Computed values

TaNbCu3Al3 (P4mm), neutral Cu vacancy (next to 4 Al, 4 Cu and 4 Nb), 32-atom cell by vdW-DF2 => average DOS within approximately ±0.4 eV of the Fermi level 0.608 states/eV per atom
La8Rh5Co (I-4), Ag substituting for Rh (site 1 of 2), 1 in 10 by BLYP => average DOS within approximately ±0.4 eV of the Fermi level 0.655 states/eV per atom
PdPtNi6B4 (Amm2) by MS-B86bl => average DOS within approximately ±0.4 eV of the Fermi level 0.597 states/eV per atom
tetragonal CrPt₄ (No. 87) by r2SCAN => average DOS within approximately ±0.4 eV of the Fermi level 1.195 states/eV per atom, spin polarization around the Fermi energy 33.13 %, modulus of rigidity (Hill average) 70.76 GPa, isotropic Young's modulus in the Voigt–Reuss–Hill (VRH) scheme 192.8 GPa, c11 327.9 GPa, c12 181.5 GPa
tetragonal Mg₂La₂Sb₂O (No. 139) by PBEsol => average DOS within approximately ±0.4 eV of the Fermi level 0.459 states/eV per atom
rhombohedral Sc₃C₂ (No. 167), Hf_Sc, 1 in 18 by PBEsol => average DOS within approximately ±0.4 eV of the Fermi level 0.650 states/eV per atom
tetragonal Co₅Pd₃ (No. 139), Ni_Co (next to 8 Co and 4 Pd), 1 in 20 by PBEsol => average DOS within approximately ±0.4 eV of the Fermi level 1.131 states/eV per atom, spin polarization around the Fermi energy -70.71 %, total spin moment ms of the cell 38.98 μ_B, largest local spin magnetic moment μ_spin 1.854 μ_B
La5Pb3S (P63/mcm), neutral N interstitial, 36-atom cell by LDA => average DOS within approximately ±0.4 eV of the Fermi level 0.621 states/eV per atom
tetragonal TiIrRhIn (No. 119), Mo_Ti, 1 in 8 by LDA => average DOS within approximately ±0.4 eV of the Fermi level 0.495 states/eV per atom, spin polarization around the Fermi energy 3.79 %, largest local spin magnetic moment μ_spin 0.453 μ_B
Mg3HfPd4 (I4/mmm), neutral Hf vacancy, 32-atom cell by r2SCAN => average DOS within approximately ±0.4 eV of the Fermi level 0.462 states/eV per atom
Sc4IrNiCu2 (R-3m), Pt substituting for Ni, 1 in 4 by r²SCAN+SOC => average DOS within approximately ±0.4 eV of the Fermi level 0.612 states/eV per atom
Y3RhZn2 (P4/mmm), Pt substituting for Rh, 1 in 4 by optB88-vdW => average DOS within approximately ±0.4 eV of the Fermi level 0.710 states/eV per atom
Ge10SiC (Cm), neutral Ge vacancy (site 4 of 10), 36-atom cell by AM05 => average DOS within approximately ±0.4 eV of the Fermi level 0.217 states/eV per atom
trigonal ZrNbTe₄ (No. 164), Cr_Nb, 1 in 4 by HSE06 => average DOS within approximately ±0.4 eV of the Fermi level 0.237 states/eV per atom, spin polarization around the Fermi energy 23.80 %, total spin moment ms of the cell 4.948 μ_B, largest local spin magnetic moment μ_spin 3.470 μ_B
monoclinic LaZrTe₃ (No. 12) by r²SCAN+D3(BJ)-ATM => average DOS within approximately ±0.4 eV of the Fermi level 0.524 states/eV per atom
orthorhombic Hf₅Ru₆Sn (No. 71) by LAK => average DOS within approximately ±0.4 eV of the Fermi level 0.097 states/eV per atom
tetragonal MgRu₄FeGa₂ (No. 123) by optPBE-vdW (remark: not the ground state) => average DOS within approximately ±0.4 eV of the Fermi level 0.834 states/eV per atom, spin polarization around the Fermi energy 7.56 %, largest local spin magnetic moment μ_spin 2.259 μ_B
orthorhombic Ba₂TiRuO₆ (No. 65), La_Ba, 1 in 6 by HSE06 (remark: doubtful: the cells may be in different spin or electronic states, so their differences needn't come from the stated change) => average DOS within approximately ±0.4 eV of the Fermi level 0.043 states/eV per atom
CaInB2O6 (R-3) by r2SCAN => average DOS within approximately ±0.4 eV of the Fermi level 0.443 states/eV per atom
Sn3Ge2 (Cm) by LDA => average DOS within approximately ±0.4 eV of the Fermi level 0.123 states/eV per atom
Sc2Pd2Ag (P4/mbm), neutral B interstitial, 30-atom cell by HISS => average DOS within approximately ±0.4 eV of the Fermi level 0.440 states/eV per atom
rocksalt LuS, Cl_S, 6.25% Cl by PBEsol (remark: doubtful: the k-mesh, or the interpolation on it, may be too coarse) => average DOS within approximately ±0.4 eV of the Fermi level 0.434 states/eV per atom
orthorhombic Zr₃S (No. 63), Br_S, 1 in 6 by MS-PBEl => average DOS within approximately ±0.4 eV of the Fermi level 0.697 states/eV per atom
trigonal TiSi₂ (No. 153) by BLYP => average DOS within approximately ±0.4 eV of the Fermi level 0.437 states/eV per atom